DFT (PBEsol) predicts that Rh2PtIn (P4/mmm) has a DOS within ~0.4 eV of E$_F$ of 0.924 states/eV per atom.
DFT (PBEsol) gives the (110) surface of CaScHf2N4 (Imma) (4.6 Å film) a DOS within ~0.2 eV of E$_F$ of 0.410 states/eV per atom.
HSE12s predicts that InGaSe2 (Pmma) has a theoretical direct gap E$_g$,dir of 1.561 eV and a directionally averaged hole effective mass (harmonic mean) of 0.340 m_0.
PET-MAD-S 1.6 (machine-learned potential) gives a substitutional Y impurity at the La site (Y$_\text{La}$) in CGe$_2$La$_2$Ru$_2$ (No. 12) (1 in 8) a substitution energy E$_{sub}$ of 0.0 eV.
DFT-LDA gives a substitutional Br impurity at the Se site (Br$_\text{Se}$) (8-fold site) in CmSe$_2$ (No. 129) (1 in 16) (remark: doubtful: it includes the strain energy of another functional's geometry) a substitution energy E$_{sub}$ of -0.3 eV.
r2SCAN meta-GGA gives a substitutional Pt impurity at the Sn site (Pt$_\text{Sn}$) in hexagonal SnTi$_3$ (1 in 6) a DOS within ~0.4 eV of E$_F$ of 1.107 states/eV per atom.
HSE06 hybrid DFT gives tetragonal calcium titanate (No. 140) a theoretical electronic band gap of 3.8 eV. Experiment gives CaTiO3 (Pnma) a band gap of 3.4 eV (n-type).
r2SCAN meta-GGA gives Al$_2$NbNi$_8$Ta (No. 115) a density ρ of 9.086 g/cm^3, an average nearest-neighbor distance of 2.471 Å, an avg. distance from Nb to its 16 NNs of 2.784 Å and an avg. distance from Ta to its 16 NNs of 2.775 Å.
r2SCAN meta-GGA gives a neutral Ni-on-Pt antisite defect (Ni$_\text{Pt}$) in CrNiPdPt (No. 22) (32-atom cell) (remark: doubtful) a DOS within ~0.4 eV of E$_F$ of 0.955 states/eV per atom, a net spin magnetic moment per cell of 0.001 μB and a highest spin magnetic moment among all atomic sites of 3.140 μB.
r2SCAN meta-GGA gives a neutral Ga-on-Pt antisite in Pt3In8Ga (Pm-3m) (24-atom cell) a DOS within ~0.4 eV of E$_F$ of 0.294 states/eV per atom.
HSE06 hybrid DFT gives a neutral Ru-on-Sb antisite defect (Ru$_\text{Sb}$) in CoMg$_2$RuSb$_2$ (No. 15) (24-atom cell) (remark: doubtful: the cells may be in different spin or electronic states, so their differences needn't come from the stated change) a net spin magnetic moment per cell of 7.924 μB and a highest spin magnetic moment among all atomic sites of 1.861 μB.
r2SCAN meta-GGA gives Co$_4$Fe$_3$Pt (No. 139) a DOS within ~0.4 eV of E$_F$ of 0.562 states/eV per atom, a spin polarisation in the vicinity of the Fermi level of -56.86 % and a highest spin magnetic moment among all atomic sites of 3.171 μB.